First-principles data

At the PET-OMat-S (machine-learned potential) level, cubic MnS (Fm-3m) (remark: not the ground state) shows a shear modulus (Hill average) of 51.30 GPa, a Young's modulus (Hill average) of 120.3 GPa, an elastic constant C11 of 147.4 GPa, an elastic constant C12 of 17.99 GPa, an elastic constant C44 of 43.89 GPa and a Poisson's ratio (Hill average) of 0.172. Measurements on it find a C11 of 143 GPa (NaCl structure), a C12 of 74 GPa (NaCl structure) and a C44 of 52 GPa (NaCl structure). According to DFT-PBEsol, monoclinic Sc2TaNbO8 (P2) has a mean electron mass of 1.96 m_e.